Simulation summary

According to DFT-r2SCAN, Sc2TaC2Br [#187] has a share of the equilibrium shape on its main form of face of 71 %, an elongation of the equilibrium shape of 1, a sphericity of the equilibrium shape of 0.63 and a formation energy of a 5 nm particle of -0.930 eV per atom.